Calculated properties

- La$_2$RhPt$_9$ intermetallic (Cmmm): r2SCAN ΔH$_f$ -0.80 eV atom⁻¹